Simulation summary

With PET-OMAD, anharmonic (SCPH), static frequency at 300 K (on a structure that the potential relaxed and DFT didn't), we obtain for cubic cesium tin tribromide [Pm-3m] (temperature: 300) a static ω(Γ) of the lowest optical branch at T = 300 K (SCPH, MLIP) of 29 cm-1.
With PET-MAD, anharmonic (SCPH), static frequency at 300 K, on a structure that the potential relaxed and DFT didn't, we obtain for Al2SnSb2 [Pnma] (temperature: 300) a static ω(Γ) of the lowest optical branch at T = 300 K (SCPH, MLIP) of 26 cm-1.
With PET-MAD, anharmonic (SCPH), static frequency at 300 K, on a structure that the potential relaxed and DFT didn't, we obtain for chalcopyrite BeSnAs2 [I-42d] (temperature: 300) a static ω(Γ) of the lowest optical branch at T = 300 K (SCPH, MLIP) of 87 cm-1.
With PET-OMAD, anharmonic (SCPH), static frequency at 300 K (on a structure that the potential relaxed and DFT didn't), we obtain for tetragonal CsCd4P3 [P4/mmm] (temperature: 300) a static ω(Γ) of the lowest optical branch at T = 300 K (SCPH, MLIP) of 38 cm-1.
With PET-OMAD, anharmonic (SCPH), static frequency at 300 K, on a structure that the potential relaxed and DFT didn't, we obtain for MgNi6ZnN2 [Fm-3m] (temperature: 300) a static ω(Γ) of the lowest optical branch at T = 300 K (SCPH, MLIP) of 102 cm-1.
With PET-OMat, anharmonic (SCPH), static frequency at 300 K (on a structure that the potential relaxed and DFT didn't), we obtain for rhombohedral HgNiF6 [R-3] (temperature: 300) a static ω(Γ) of the lowest optical branch at T = 300 K (SCPH, MLIP) of 95 cm-1.
With PET-OMAD, anharmonic (SCPH), static frequency at 300 K (on a structure that the potential relaxed and DFT didn't), we obtain for orthorhombic Cs2AgF3 [Immm] (temperature: 300) a static ω(Γ) of the lowest optical branch at T = 300 K (SCPH, MLIP) of 42 cm-1.
With PET-OMAD, anharmonic (SCPH), static frequency at 300 K (on a structure that the potential relaxed and DFT didn't), we obtain for cubic cesium hexaiodotellurate (Cs2TeI6) [Fm-3m] (temperature: 300) a static ω(Γ) of the lowest optical branch at T = 300 K (SCPH, MLIP) of 16 cm-1.
With PET-MAD, anharmonic (SCPH), static frequency at 300 K, on a structure that the potential relaxed and DFT didn't, we obtain for tetragonal NaAlSiO4 [I-4] (temperature: 300) a static ω(Γ) of the lowest optical branch at T = 300 K (SCPH, MLIP) of 127 cm-1.
Calculations on tetragonal Cs2NaBiO4 [I-4] (temperature: 300) with PET-OMAD, anharmonic (SCPH), static frequency at 300 K (on a structure that the potential relaxed and DFT didn't) yield a static ω(Γ) of the lowest optical branch at T = 300 K (SCPH, MLIP) of 38 cm-1.
Calculations on rhombohedral LiLaTe2 [R-3m] (temperature: 300) with PET-MAD, anharmonic (SCPH), static frequency at 300 K, on a structure that the potential relaxed and DFT didn't yield a static ω(Γ) of the lowest optical branch at T = 300 K (SCPH, MLIP) of 83 cm-1.
Calculations on Li2CuSi2 [I41/amd] (temperature: 300) with PET-OMAD, anharmonic (SCPH), static frequency at 300 K, on a structure that the potential relaxed and DFT didn't yield a static ω(Γ) of the lowest optical branch at T = 300 K (SCPH, MLIP) of 126 cm-1.